| formula | space group | case | functional | remark | result |
|---|---|---|---|---|---|
| YRu₂AlSi | I4mm, tetragonal | - | r²SCAN | doubtful | ab-plane electron-phonon resistivity at 300 K 26.56 uOhm cm; phonon-limited resistivity along the c axis at 300 K 94.06 uOhm cm; electron-phonon coupling constant λ 0.144; electronic mean free path at T = 300 K 12.92 nm |
| Cd₃Hg₂Zn₃S₈ | P3m1, trigonal | biaxially strained by -3% in the (0001) plane, cell otherwise fixed | Stillinger-Weber (force field) | - | minimum optical phonon frequency ω_min at the Γ point (imaginary modes negative) 28.87 cm-1 |
| TiHf2CN2 | I4mm | - | r²SCAN | - | density ρ 10.91 g/cm3; mean nearest-neighbor separation 2.182 angstrom; unit cell dimension a 3.175 angstrom; c lattice constant 13.43 angstrom; mean Hf-site bond distance (CN = 6) 2.252 angstrom |
| spinel cadmium indate | Fd3̄m, cubic | under biaxial strain of -1% in the (110) plane | PBEsol | doubtful | static εr 11.1 |